Computed values

Formula  Space group  System  Method  Remark  Total magnetic moment per cell [μ_B]  Highest spin moment of any atom [μ_B]
Y2NCl3  Pbcn  S substituting for Cl (3-fold site), 1 in 12  PBEsol  -  1  0.593
cubic monocalcium silicate perovskite  Pm3̄m, cubic  Ca-site Pd (PdCa), 12.5% Pd  PBEsol  -  2  1.198
LiLa₂FeO₆  R3̄, rhombohedral  La-site Ta (TaLa), 1 in 8  PBEsol  not the ground state  10  1.920
InPO₄ (indium(III) phosphate)  I4₁/amd, tetragonal  neutral missing In atom (VIn), 36-atom cell  LDA  -  3  0.428